DFT results

Formula & Case & Method & Remark & Quadrupole coupling C_Q of ¹⁷O [MHz] & Field-gradient asymmetry η \\
\hline
amorphous InGaZnO4 (cooled at 3 K/ps) & O atom (of a hydroxyl; neighbours Ga at 2.00 Å (which has 5 O), In at 2.17 Å (6 O); H at 0.987 Å; 0.99 Å from the defect) at interstitial H (charge -1; as a hydroxyl; nearest metals Ga at 2.4 Å, In at 2.5 Å, In at 2.8 Å, In at 3.2 Å and Zn at 3.3 Å) & HSE06 on r2SCAN geometries & such values missed their lab check; a learned potential made the glass; it may ionize in a larger cell; metals trap two of the electrons, and in HSE06 such forms are almost never as stable as charge +1; includes a lasting rearrangement of the glass; the sign means little, as η is near 1 & 5.21 & 0.93 \\